{"compound": "LuTaO4", "space_group": "C2/m", "system": "N substituting for O (next to 1 Lu and 2 Ta), 1 in 24", "method": "DFT-r2SCAN", "calculated highest occupied to lowest unoccupied eigenvalue gap [eV]": 1.199}
{"compound": "Ga₄Al₂P₃As₃", "space_group": "Pm", "system": "lead-for-aluminum substitution (next to 2 As and 2 P), 1 in 4", "method": "DFT-PBEsol", "calculated highest occupied to lowest unoccupied eigenvalue gap [eV]": 0.000, "calculated largest spacing between adjacent energy levels near the Fermi level [eV]": 0.212}
{"compound": "MgZnBi", "system": "neutral magnesium-on-bismuth antisite defect in a sheet, 24-atom cell", "method": "WC", "calculated highest occupied to lowest unoccupied eigenvalue gap [eV]": 0.000}
{"compound": "TiSnPt₂S₈", "space_group": "P2/m", "method": "rev-vdW-DF2", "calculated highest occupied to lowest unoccupied eigenvalue gap [eV]": 0.000}
{"compound": "Na₂LiTaS₄", "space_group": "P4̄2m", "system": "tungsten-for-tantalum substitution, 1 in 4", "method": "DSH", "calculated highest occupied to lowest unoccupied eigenvalue gap [eV]": 3.393, "total spin magnetic moment of the cell [μB]": 1, "maximum local spin moment [μB]": 0.747}
{"compound": "InGa₃Al₃Sb₇", "space_group": "R3m", "system": "tin-for-antimony substitution (site 6 of 7), 1 in 28", "method": "DFT-PBEsol", "calculated highest occupied to lowest unoccupied eigenvalue gap [eV]": 0.000}
{"compound": "silver indium diselenide (AgInSe₂)", "space_group": "R3̄m", "method": "SCAN+rVV10", "calculated highest occupied to lowest unoccupied eigenvalue gap [eV]": 0.000}
{"compound": "In₄P₂AsSb", "space_group": "Cm", "system": "carbon-for-arsenic substitution (site 2 of 2), 1 in 6", "method": "DFT-HSE06", "calculated highest occupied to lowest unoccupied eigenvalue gap [eV]": 0.000}
{"compound": "Ag₆GeSO₈", "space_group": "I4₁/amd", "system": "lead-for-silver substitution (4-fold site), 1 in 12", "method": "DFT-PBEsol", "calculated highest occupied to lowest unoccupied eigenvalue gap [eV]": 0.000}
{"compound": "Ag₂SnSe₃", "space_group": "Fdd2", "system": "neutral silver vacancy (site 3 of 3), 24-atom cell", "method": "vdW-DF3-opt2", "calculated highest occupied to lowest unoccupied eigenvalue gap [eV]": 0.000}
{"compound": "MnSn₂O₂Cl₂", "system": "sulfur-for-chlorine substitution in a sheet, 1 in 10", "method": "DFT-HSE06", "remark": "not the ground state", "calculated highest occupied to lowest unoccupied eigenvalue gap [eV]": 0.645, "total spin magnetic moment of the cell [μB]": 24, "maximum local spin moment [μB]": 4.559}
{"compound": "BaCdOSe", "space_group": "P6₃mc", "system": "indium-for-cadmium substitution, 1 in 8", "method": "DFT-HSE06", "calculated highest occupied to lowest unoccupied eigenvalue gap [eV]": 0.000}
{"compound": "MgCrF₆", "space_group": "P312", "system": "neutral fluorine self-interstitial, 24-atom cell", "method": "HSE12s", "calculated highest occupied to lowest unoccupied eigenvalue gap [eV]": 4.035, "total spin magnetic moment of the cell [μB]": 5, "maximum local spin moment [μB]": 1.763}
{"compound": "InAlPSb", "space_group": "R3m", "system": "neutral P vacancy (next to 4 Al), 32-atom cell", "method": "DFT-HSE06", "calculated highest occupied to lowest unoccupied eigenvalue gap [eV]": 0.000}
{"compound": "germanium carbide (GeC)", "space_group": "P2/m", "method": "DFT-r2SCAN", "calculated highest occupied to lowest unoccupied eigenvalue gap [eV]": 0.000}
{"compound": "Bi₃InS₆", "space_group": "Cmc2₁", "system": "phosphorus-for-sulfur substitution (site 1 of 4), 1 in 24", "method": "DD-r2SCANH", "calculated highest occupied to lowest unoccupied eigenvalue gap [eV]": 0.986, "total spin magnetic moment of the cell [μB]": 1, "maximum local spin moment [μB]": 0.452}
{"compound": "MgAg2SnSe4", "space_group": "I-42m", "method": "RS-DDH", "calculated highest occupied to lowest unoccupied eigenvalue gap [eV]": 1.003}
{"compound": "Ba₂V₃O₉", "space_group": "P2₁", "method": "r2SCAN0", "calculated highest occupied to lowest unoccupied eigenvalue gap [eV]": 4.106, "maximum local spin moment [μB]": 1.031}
{"compound": "Ga₆Al₂P₃As₅", "space_group": "Pm", "system": "neutral arsenic-on-aluminum antisite defect (site 2 of 2), 32-atom cell", "method": "WC", "calculated highest occupied to lowest unoccupied eigenvalue gap [eV]": 0.000}
{"compound": "strontium metasilicate (SrSiO₃)", "space_group": "Pm3̄m", "system": "rhodium-for-strontium substitution, 1 in 8", "method": "rev-vdW-DF2", "calculated highest occupied to lowest unoccupied eigenvalue gap [eV]": 0.497}
{"compound": "Ag3AsS4", "space_group": "Pmn21", "method": "r2SCAN+D3(BJ)", "calculated highest occupied to lowest unoccupied eigenvalue gap [eV]": 1.000}
{"compound": "laitakarite (Bi4Se3)", "space_group": "R-3m", "system": "Fe substituting for Bi (3-fold site), 25% Fe", "method": "PBE0", "calculated highest occupied to lowest unoccupied eigenvalue gap [eV]": 0.000, "total spin magnetic moment of the cell [μB]": 3, "maximum local spin moment [μB]": 3.324}
{"compound": "scandium sesquisulfide (Sc₂S₃)", "space_group": "Fddd", "system": "niobium-for-scandium substitution (site 1 of 2), 1 in 16", "method": "DD-RSH-CAM", "calculated highest occupied to lowest unoccupied eigenvalue gap [eV]": 1.097, "total spin magnetic moment of the cell [μB]": 2, "maximum local spin moment [μB]": 1.179}
{"compound": "Ba₉LaAu₄Bi₂", "space_group": "C2/m", "system": "far pair", "method": "DFT-PBEsol", "calculated highest occupied to lowest unoccupied eigenvalue gap [eV]": 0.000}
{"compound": "Ca₂ScAgTe₄", "space_group": "P2/m", "system": "copper-for-calcium substitution (site 2 of 2), 1 in 8", "method": "SCAN+rVV10", "calculated highest occupied to lowest unoccupied eigenvalue gap [eV]": 0.000}
{"compound": "Cd₃Zn₄S₃Te₄", "space_group": "R3m", "system": "bismuth-for-sulfur substitution (site 2 of 3), 1 in 9", "method": "DFT-HSE06", "calculated highest occupied to lowest unoccupied eigenvalue gap [eV]": 0.000}
{"compound": "B8N3P4As", "space_group": "Pmm2", "system": "neutral B-on-As antisite, 64-atom cell", "method": "DFT (LDA)", "calculated highest occupied to lowest unoccupied eigenvalue gap [eV]": 0.125}
{"compound": "RbCl₂", "space_group": "I4/mmm", "system": "selenium-for-chlorine substitution (6-fold site), 1 in 20", "method": "DFT-HSE06", "remark": "doubtful: the cell's symmetry or starting geometry may have kept it from a lower structure", "calculated highest occupied to lowest unoccupied eigenvalue gap [eV]": 1.075}
{"compound": "zircon gadolinium vanadate", "system": "silicon-for-oxygen substitution, 12.5% Si", "method": "DD-RSH-CAM", "calculated highest occupied to lowest unoccupied eigenvalue gap [eV]": 2.007, "total spin magnetic moment of the cell [μB]": 16, "maximum local spin moment [μB]": 6.991}
{"compound": "K2NiF4-type C2S", "system": "erbium-for-calcium substitution, 1 in 10", "method": "DFT-r2SCAN", "calculated highest occupied to lowest unoccupied eigenvalue gap [eV]": 0.000}
{"compound": "calcium nitride hydride (Ca₂NH)", "space_group": "Fd3̄m", "system": "neutral calcium vacancy, 32-atom cell", "method": "PBEsol0", "calculated highest occupied to lowest unoccupied eigenvalue gap [eV]": 1.302, "total spin magnetic moment of the cell [μB]": 2, "maximum local spin moment [μB]": 0.612}
{"compound": "Cu₂GaAlSe₄", "space_group": "I4̄2m", "system": "bromine-for-selenium substitution, 1 in 16", "method": "DFT-r2SCAN", "calculated highest occupied to lowest unoccupied eigenvalue gap [eV]": 0.000}